Compound; Space group; Case; Functional; Remark; Seebeck coefficient α for a doping density of 1e+18/cm³ at 900 K [uV/K]; Seebeck coefficient α for a doping density of 1e+19/cm³ at 900 K [uV/K]; Seebeck coefficient α for a doping density of 1e+20/cm³ at 900 K [uV/K]; Seebeck coefficient α for a doping density of 1e+21/cm³ at 900 K [uV/K]
Li3CuO3; P42/mnm; electrons; r2SCAN+SOC; -; -765; -573; -375; -181
LiSr3NbO6; R-3c; holes; HSE06+SOC; -; 841; 643; 444; 248
Sr4Cu2O7; P2_1/c; CB electrons; HSE06+SOC; -; -762; -564; -365; -164
Ba3Ir(CN)3; P6_3/m; holes; r2SCAN+SOC; The undoped crystal's own electrons and holes change the coefficient by 10 μV/K or more up to 10¹⁸ per cm³ at 600 K and up to 10¹⁹ at 900 K, and the second set's often at heavier doping and lower temperature too. Those values, of which some even have their sign reversed, hang on the gap, and on giving electrons and holes the same relaxation time. r2SCAN usually makes a gap too narrow. HSE06 gives these bands a gap of 1.15 eV; -152; 303; 353; 153
BaSrCaMgSi2O8; P3m1; electrons; r2SCAN+SOC; -; -541; -345; -169; -99
CaPdTeO6; P-31c; holes; HSE06+SOC; The holes are so heavy that they may hop rather than move in bands, which the calculation assumes; 858; 659; 461; 263
Ga2SnTe; I-42d; holes; HSE06+SOC; -; 168; 382; 210; 90
Ag2MgSnS4; I-4; holes; HSE06+SOC; -; 764; 566; 370; 190
C16H16CdN6O8; P-1; holes; HSE06+SOC; -; 733; 534; 335; 122
Ba2LuTaO6; Fm-3m; holes; r2SCAN+SOC; -; 850; 652; 454; 259
SrAlGeF; P4/nmm; CB electrons; r2SCAN+SOC; The undoped crystal's own electrons and holes change the coefficient by 10 μV/K or more up to 10²⁰ per cm³ at 300 K, up to 10²⁰ at 600 K and up to 10²⁰ at 900 K, and the second set's often at heavier doping and lower temperature too. Those values, of which some even have their sign reversed, hang on the overlap, and on giving electrons and holes the same relaxation time. r2SCAN can close a real gap. HSE06 gives these bands no gap; 46; 43; 12; -67
hexagonal LaCl3; -; CB electrons; r2SCAN+SOC; The electrons are so heavy that they may hop rather than move in bands, which the calculation assumes; -940; -742; -543; -344